First-principles data

Task: estimate the r²SCAN result for Ba3ZrIr2O9 (P63/mmc).
Answer: mean phonon frequency ⟨ω⟩ for Ba atoms 100 cm^-1, mean phonon frequency ⟨ω⟩ for Zr atoms 230 cm^-1, mean phonon frequency ⟨ω⟩ for Ir atoms 201 cm^-1 and mean phonon frequency ⟨ω⟩ for O atoms 409 cm^-1

Q: What does r2SCAN+SOC give for TeS (P1) (remark: The undoped crystal's own electrons and holes change the coefficient by 10 μV/K or more up to 10¹⁸ per cm³ at 900 K, and the second set's often at heavier doping and lower temperature too. Those values hang on the gap, and on giving electrons and holes the same relaxation time. r2SCAN usually makes a gap too narrow. HSE06 gives these bands a gap of 1.33 eV)?
A: The intrinsic electron or hole concentration at 600 K is 9.9e+15 per cm³ and the intrinsic electron or hole concentration at 900 K is 4.4e+17 per cm³.